Computed values

| Formula | System | Method | Remark | Oxygen-17 quadrupolar coupling C_Q [MHz] |
|---|---|---|---|---|
| amorphous InGaZnO<sub>4</sub> (a-InGaZnO<sub>4</sub>) | O atom (bonded to 2 Ga and 2 Zn; 3.00 Å from the defect) at an O vacancy holding one H (charge +1; as H on metal; the missing O was bonded to 1 In and 3 Ga; nearest metals Ga at 2.0 Å, Ga at 2.3 Å, Ga at 2.4 Å, In at 2.5 Å and Ga at 3.7 Å) | LAK on r²SCAN geometries | such values missed their lab check; a learned potential made the glass | -4.28 |